Calculated properties

PBEsol on rescaled r2SCAN geometries run on NiAl [Pm-3m], free-standing 1.07 nm thick (111) film, 13 atomic layers, both faces Al-terminated, 300 K, current along [1-21] (remark: not checked against measurements) finished: ballistic conductance per width (Fermi level shifted by -0.2 eV) = 11.1 G₀/nm, ballistic conductance per width (Fermi level shifted by -0.1 eV) = 10.3 G₀/nm, ballistic conductance per width (Fermi level shifted by +0.1 eV) = 10.6 G₀/nm, ballistic conductance per width (Fermi level shifted by +0.2 eV) = 11.7 G₀/nm